Calculated properties

When a film of Al₂Ba₂O₅ on 4H-SiC is calculated with r2SCAN (remark: a learned potential made the glass), the insulator density is 4.29 g cm⁻³ and the relative permittivity of the insulating film at optical frequencies is 2.97.
When the orthorhombic Y₃Ge₅(010)/monoclinic TaON(100) interface is calculated with r2SCAN+rVV10, the shortest interfacial contact distance is 2.18 Å and the interface dipole (ID) is -1.53 eV.
We ran r2SCAN+rVV10 on Fm-3m TaC(100) on Pnma Sb2S3(100) and found that its shortest interfacial contact distance is 2.53 Å and its interface dipole (ID) is -0.620 eV.
When Pnnm OsSb2(110) on Ia-3 La2O3(110) is calculated with r2SCAN+rVV10 with HSE06 band edges, the barrier height for holes going from OsSb₂ to La₂O₃ is 1.86 eV and the barrier height for electrons going from La₂O₃ to OsSb₂ is -2.17 eV.
We ran r2SCAN+rVV10 with HSE06 band edges on the rhombohedral PdCoO₂(011̄2)/tetragonal HfO₂(100) interface (remark: this method failed a lab check: a barrier's change between two metals on one substrate) and found that its Schottky barrier Φ_n is 3.48 eV and its Schottky barrier Φ_p is 2.83 eV.
We ran r2SCAN+rVV10 on the hexagonal NbN(101̄0)/cubic MgS(100) interface and found that its shortest interfacial contact distance is 2.68 Å and its interface dipole (ID) is 0.287 eV.
When F-43m BN(110) on P21/m V2O5(001) is calculated with r2SCAN+rVV10, the work of separation (WoS) is 0.486 J m⁻², the shortest interfacial contact distance is 1.53 Å and the interface dipole (ID) is -0.345 eV.
When a film of Si₀.₈Ti₀.₂O₂ on 4H-SiC is calculated with r2SCAN with hybrid band edges (remark: a learned potential made the glass), the valence band offset (barrier for holes) is 2.98 eV.
We ran r2SCAN on HfO₂ with a Bi₃Ru metal gate (remark: a learned potential made the glass; this method failed a lab check: effective work function on HfO₂) and found that its effective work function (EWF) is 4.28 eV.
When ZrN on GaAs(110) is calculated with r2SCAN with HSE06 band edges (remark: this method failed a lab check: a barrier's change between two contacts on one III–V crystal; this method failed a lab check: a barrier's change between two nitrides or other such compounds on Si or Ge), the Schottky barrier Φ_n is 0.669 eV and the Schottky barrier Φ_p is 0.556 eV. Experimentally, ZrN on GaAs has a Schottky barrier for electrons of 0.92 eV (n-type, after 900 C 10 s anneal, I-V).
We ran r2SCAN+rVV10 on the cubic BaSnO₃(100)/tetragonal AcOBr(001) interface and found that its work of separation (WoS) is 0.483 J m⁻², its shortest interfacial contact distance is 2.88 Å and its interface dipole (ID) is 1.22 eV.
We ran r2SCAN+rVV10 on the tetragonal Zr₃GeO₈(001)/HfO₂(001) [Pbca] interface and found that its work of separation (WoS) is 3.33 J m⁻², its shortest interfacial contact distance is 2.11 Å and its interface dipole (ID) is -0.618 eV.
When the InAs(100)–Ir interface is calculated with r2SCAN, the energy per unit interface area is 0.914 J m⁻².
When Zn(0001) on a Hf-ended SrHfO₃(101) substrate is calculated with r2SCAN+rVV10, the interfacial separation is 2.53 Å.
We ran HSE06 with spin–orbit coupling on the interface of Ge with InAlP (In fraction 0.625), strained to GaAs (110) and found that its barrier height for holes going from Ge to In₀.₆₂₅Al₀.₃₇₅P is 1.16 eV, its calculated energy gap of Ge is 0.711 eV and its calculated energy gap of In₀.₆₂₅Al₀.₃₇₅P is 2.08 eV.
We ran r2SCAN+rVV10 on Aea2 Si2CN4(100) on P42/mnm MgF2(100) and found that its work of separation (WoS) is 1.28 J m⁻², its shortest interfacial contact distance is 1.63 Å and its interface dipole (ID) is -0.231 eV.